Calculated properties

Task: estimate the optB88-vdW//rev-vdW-DF2 result for adsorbed CF₂ on Ru(0001) (remark: the same calculation in rev-vdW-DF2 missed its lab check).
Answer: formation energy E_f with respect to gaseous HF, CH₄ and H₂ 1.91 eV